[HISS] CSe2 (Cmce), at 4 GPa: mean electron effective mass = 0.59 m_e
[optPBE-vdW] Ca6SSe4Te (#12) (remark: doubtful): mean electron effective mass = 0.41 m_e
[LAK] ordered In0.75Ga0.25P0.75Sb0.25 (#8) (remark: doubtful: the gap is so narrow that the bands may be inverted): mean electron effective mass = 0.09 m_e
[r2SCAN+rVV10] NaO4Se (#2): mean electron effective mass = 0.98 m_e